Simulation summary

formula, space group, case, theory, remark, result
beta-Si3N4, -, "aluminum–carbon defect pair (Al_Si–C_Si), charge 0, spin 1/2, about C1 symmetry, nucleus: C with 3 N at 1.35 to 1.41 Å, part of the defect, 2.58 Å from the atom with the most spin", r2SCAN on HSE06 geometries, in a test radical the isotropic part was over 25% off the all-electron value, isotropic ¹³C hyperfine coupling constant 0.20 MHz; anisotropic ¹³C HFC A_aniso (A∥ = A_iso + 2A_aniso) 0.75 MHz
C, Fd-3m, "vacancy of C next to interstitial H, charge -2, spin 1/2, about Cs symmetry, nucleus: C with 4 C at 1.48 to 1.55 Å, 1.48 Å from the atom with the most spin, mean of 2 alike, the higher in isotropic coupling's size of 2 such", HSE06, -, isotropic ¹³C hyperfine coupling constant -15.3 MHz; anisotropic ¹³C HFC A_aniso (A∥ = A_iso + 2A_aniso) 0.79 MHz; spin density integrated over the atom's Voronoi cell -0.006 electrons; net s-electron spin within the atom's projector augmented-wave sphere -0.002 electrons; atomic p spin population ρ_p (PAW sphere) -0.010 electrons